K2SnSeTe (P2_1/m), +0.75% strain applied along the [010] axis by r2SCAN → energy difference ΔE with respect to the unstrained lattice 0.217 meV per atom, uniaxial stress (tension positive) 0.254 GPa
Ba2YAgO4 (P4/mmm) by r2SCAN → heat of formation -2.67 eV per atom